DFT results

r²SCAN predicts that tetragonal Pd2InGa intermetallic in P4/mmm, no. 123 has a density ρ of 10.31 g/cm3, a decomposition energy ΔE_d (compound minus competing phases) of 49 meV/atom, a cohesive energy of the solid of 3.93 eV atom⁻¹ and a density of states at the Fermi level of 0.36 per eV per atom. GGA-PBE predicts that trigonal zirconium titanium molybdenum silicide (Zr5Ti2Mo9Si2) in P3m1, no. 156 has an average volume per atom of 17.6 Å³ per atom. r2SCAN+rVV10 gives orthorhombic cesium zinc arsenide (CsZnAs) in Cmcm, no. 63 a total magnetic moment per atom of 0.00 μB per atom. GGA-PBE predicts that trigonal Li5Ga intermetallic in P-3m1, no. 164 has a total magnetic moment per atom of 0.00 μB per atom. the RPA on the volume (on PBEsol's orbitals) gives rhombohedral Rb4I3Br in R-3m, no. 166 a volume in the random-phase approximation of 46.60 Å³ per atom. HSEsol gives cubic Ra2SbBr in Fm-3m, no. 225 a calculated lowest direct bandgap of 1.69 eV, a density ρ of 7.24 g/cm3 and a decomposition energy ΔE_d (compound minus competing phases) of 28 meV/atom. r2SCAN+rVV10 predicts that monoclinic Sr(BrO3)2·H2O in C2/c, no. 15 has an average volume per atom of 12.8 Å³ per atom. r2SCAN+rVV10 predicts that trigonal Ga2SnTeSe2 in P3m1, no. 156 has an average volume per atom of 28.8 Å³ per atom. r²SCAN gives Y2MgSi2 in P4/mbm an E_f of -0.79 eV atom⁻¹. r2SCAN+U gives hexagonal vanadium monoxide (VO) in P-6m2, no. 187 a density ρ of 5.53 g/cm3. When VO (Fm-3m) is measured, the density is 5.76 g/cm³ (288 to 298 K). r2SCAN+U predicts that RbMnAlF6 in Imma has an average volume per atom of 14.6 Å³ per atom. GGA-PBE gives tetragonal Sr2CoO2Cl2 in I4/mmm, no. 139 a total magnetic moment per atom of 0.35 μB per atom. HSE gives tetragonal rubidium indium hydride (RbInH2) in I4_1/amd, no. 141 a calculated lowest direct bandgap of 1.07 eV. r2SCAN+rVV10 predicts that cubic CsLi2Bi intermetallic in Fm-3m, no. 225 has an E_f of -0.41 eV atom⁻¹. r²SCAN gives RuIr2B2 in P-6m2 an E_f of -0.20 eV atom⁻¹. r2SCAN+U+rVV10 gives Fe3Br5F2 in C2/m a density ρ of 4.20 g/cm3 and a decomposition energy ΔE_d (compound minus competing phases) of 31 meV/atom.